{"compound": "spinel trinickel tetrasulfide", "method": "WC", "near-Fermi-level density of states (DOS, window half-width ≈ 0.4 eV) [states/eV per atom]": 0.626}
{"compound": "Pt2NCl", "space_group": "P42", "system": "+1.5% biaxial strain in the (001) plane, other dimensions held", "method": "GGA-PBE", "near-Fermi-level density of states (DOS, window half-width ≈ 0.4 eV) [states/eV per atom]": 0.622, "E(ε) − E(0) [meV/atom]": 3.148, "mean in-plane stress σ∥ (positive = tensile) [GPa]": 1.809}
{"compound": "4Hc-tantalum(IV) selenide", "space_group": "P6₃mc, No. 186", "method": "r²SCAN+D3(BJ)", "remark": "doubtful", "near-Fermi-level density of states (DOS, window half-width ≈ 0.4 eV) [states/eV per atom]": 0.623}
{"compound": "CuGaO₂ (copper(I) gallium oxide)", "space_group": "P3m1, No. 156", "system": "(0001) in-plane biaxial strain of +1%", "method": "LDA", "near-Fermi-level density of states (DOS, window half-width ≈ 0.4 eV) [states/eV per atom]": 0.408, "maximum atom-resolved spin moment [μ_B]": 0.000}
{"compound": "Ta2TiMoS8", "space_group": "Pmm2", "system": "+1% biaxial strain in the (010) plane", "method": "r²SCAN+D3(BJ)", "near-Fermi-level density of states (DOS, window half-width ≈ 0.4 eV) [states/eV per atom]": 0.571, "E(ε) − E(0) [meV/atom]": 2.784, "mean in-plane stress σ∥ (positive = tensile) [GPa]": 2.474}
{"compound": "Co₁₂FeMn₃", "space_group": "P4/mmm, No. 123", "method": "LDA", "near-Fermi-level density of states (DOS, window half-width ≈ 0.4 eV) [states/eV per atom]": 1.577, "degree of spin polarisation around EF [%]": 22.88, "maximum atom-resolved spin moment [μ_B]": 1.950}
{"compound": "WMoTe4", "space_group": "P21/m", "system": "-2.4% biaxial strain in the (001) plane", "method": "optB88-vdW", "near-Fermi-level density of states (DOS, window half-width ≈ 0.4 eV) [states/eV per atom]": 0.271}
{"compound": "TaNbSi4", "space_group": "P2", "system": "+2.25% shear strain between [001] and [100]", "method": "r²SCAN", "near-Fermi-level density of states (DOS, window half-width ≈ 0.4 eV) [states/eV per atom]": 0.282, "E(ε) − E(0) [meV/atom]": 3.465, "shearing stress (τ) [GPa]": 3.397}